First-principles data

Q: What does r2SCAN give for tetragonal HfInZr<sub>2</sub> (space group P4/mmm)?
A: The plasma frequency is 4.45 eV, the rms Fermi velocity is 4.45 ×10⁵ m/s, the resistivity times mean free path is 12.1 ×10⁻¹⁶ Ω m², the lowest plasma frequency is 4.32 eV, the highest plasma frequency is 4.52 eV and the resistivity times mean free path along best axis is 11.0 ×10⁻¹⁶ Ω m².